Calculated properties

[r²SCAN+rVV10] Ca2EuBi2 (P-3m1): valence-band separation Ev1 − Ev2 within the VBM spin channel = 0.00 eV
[DFT-r2SCAN] Ca2CuWO6 (P21/c): valence-band separation Ev1 − Ev2 within the VBM spin channel = 0.00 eV
[r²SCAN+U] kröhnkite-type Na2Mn(SO4)2·2H2O: valence-band separation Ev1 − Ev2 within the VBM spin channel = 0.00 eV
[r²SCAN+U] CoO (R-3m): valence-band separation Ev1 − Ev2 within the VBM spin channel = 0.72 eV
[DFT-r2SCAN] CoMg2H4 (Cmcm): valence-band separation Ev1 − Ev2 within the VBM spin channel = 0.19 eV
[r²SCAN+rVV10] C22H22CuN8O4 (P-1): valence-band separation Ev1 − Ev2 within the VBM spin channel = 0.33 eV, separation of the valence-band edges of the two spin channels = 0.23 eV
[r²SCAN+U+rVV10] TiBr2 (P63mc): valence-band separation Ev1 − Ev2 within the VBM spin channel = 0.00 eV
[r²SCAN+U] VGa2CaO6 (C2/c): valence-band separation Ev1 − Ev2 within the VBM spin channel = 0.00 eV
[r²SCAN+U] CuCrO2 (R-3m): valence-band separation Ev1 − Ev2 within the VBM spin channel = 0.00 eV
[r²SCAN+U] WVSr2O6 (C2/m): valence-band separation Ev1 − Ev2 within the VBM spin channel = 0.12 eV
[DFT-r2SCAN] ThCmO4 (I41/amd): valence-band separation Ev1 − Ev2 within the VBM spin channel = 0.00 eV
[DFT-r2SCAN] Cs3Ag2F9 (P-3m1): valence-band separation Ev1 − Ev2 within the VBM spin channel = 0.00 eV
[r²SCAN+rVV10] HfMnSr2Se5 (Cmc21): valence-band separation Ev1 − Ev2 within the VBM spin channel = 0.03 eV
[r²SCAN+U] WCaF5 (P21/c): valence-band separation Ev1 − Ev2 within the VBM spin channel = 0.00 eV
[DFT-r2SCAN] PuHgAgO5 (C2/c): valence-band separation Ev1 − Ev2 within the VBM spin channel = 0.00 eV
[r²SCAN+rVV10] PuHgTl2S4 (P2/m): valence-band separation Ev1 − Ev2 within the VBM spin channel = 0.35 eV
[r²SCAN+U] FeNb2O6 (Pbcn): valence-band separation Ev1 − Ev2 within the VBM spin channel = 0.10 eV
[DFT-r2SCAN] LiSr3OsO6 (R-3c): valence-band separation Ev1 − Ev2 within the VBM spin channel = 0.00 eV
[r²SCAN+rVV10] V2PaK3Se6 (C2/m): valence-band separation Ev1 − Ev2 within the VBM spin channel = 0.00 eV
[DFT-r2SCAN] MgNpS3 (P21/m): valence-band separation Ev1 − Ev2 within the VBM spin channel = 0.34 eV
[DFT-r2SCAN] TcCdAc2O6 (C2/m): valence-band separation Ev1 − Ev2 within the VBM spin channel = 0.04 eV
[r²SCAN+rVV10] Ba2N2Se (C2/c): valence-band separation Ev1 − Ev2 within the VBM spin channel = 0.14 eV
[r²SCAN+rVV10] RuTlNaCl6 (C2): valence-band separation Ev1 − Ev2 within the VBM spin channel = 0.02 eV
[DFT-r2SCAN] CaMnGe (P4/nmm): valence-band separation Ev1 − Ev2 within the VBM spin channel = 0.00 eV
[r²SCAN+U] CuNiGe2O6 (C2/c): valence-band separation Ev1 − Ev2 within the VBM spin channel = 0.00 eV
[DFT-r2SCAN] La3FeInS7 (P63): valence-band separation Ev1 − Ev2 within the VBM spin channel = 0.79 eV
[r²SCAN+U] WMnCeNaO6 (R3m): valence-band separation Ev1 − Ev2 within the VBM spin channel = 0.17 eV
[DFT-r2SCAN] Pa2FeS6 (P21/c): valence-band separation Ev1 − Ev2 within the VBM spin channel = 0.06 eV
[DFT-r2SCAN] GeV4S8 (I-4m2): valence-band separation Ev1 − Ev2 within the VBM spin channel = 0.00 eV
[r²SCAN+U] MnV3O8 (C2): valence-band separation Ev1 − Ev2 within the VBM spin channel = 1.22 eV
[r²SCAN+U] AgVO5As (C2/c): valence-band separation Ev1 − Ev2 within the VBM spin channel = 0.00 eV
[r²SCAN+U] UHg2TlBr6 (Fm-3m): valence-band separation Ev1 − Ev2 within the VBM spin channel = 0.00 eV